DFT results

Formula  Space group  System  Method  Remark  Result
tetragonal Ag3Cu2  P4/mmm  (110) face, d_slab = 8.0 Å  DFT-r2SCAN  -  calculated band gap 0.00 eV
orthorhombic Ca4MgTe4S  Immm  -  DFT-r2SCAN  doubtful  effective mass of electrons 0.41 mₑ
tetragonal Hf5TiSi4  P4/m  -  PET-MAD-S 1.6 (machine-learned potential)  -  atomic volume 17.5 Å3/atom
rhombohedral In3Ga4As7  R3  neutral As antisite on the In site, 28-atom supercell, elemental reference states  DFT-PBEsol  -  defect formation energy 1.65 eV
trigonal CsNaPH  P3m1  (11-20) face, d_slab = 5.1 Å  DFT-PBEsol  -  valence band maximum below the vacuum level 1.88 eV
trigonal ZrNbMn4  P-3m1  -  DFT-PBEsol  -  polycrystalline transverse sound velocity 2.617 km s⁻¹; Debye temperature derived from elastic moduli 372.1 K
triclinic Cd3STe2  P1  P-on-Te substitution (site 1 of 4), 1 in every 8 substituted  PET-OMAD-S (machine-learned potential)  -  energy of substitution 1.20 eV
monoclinic GeSi7  P2/c  neutral native Ge interstitial, 32-atom supercell, Si-rich conditions  MS0  doubtful: it includes the strain energy of another functional's geometry  defect formation energy 4.10 eV